Simulation summary

With HSE06 on r2SCAN geometries, we obtain for an O atom (bonded to 2 In and 1 Ga; 2.60 Å from the defect) at an O vacancy holding two H (charge 0; as two H on metals; the missing O was bonded to 3 In and 1 Zn; nearest metals Zn at 1.9 Å, In at 2.2 Å, In at 2.2 Å, In at 2.3 Å and Zn at 3.0 Å) in InGaZnO₄ (amorphous) (remark: such values missed their lab check; a learned potential made the glass) a ¹⁷O quadrupolar coupling constant C_Q of 4.20 MHz.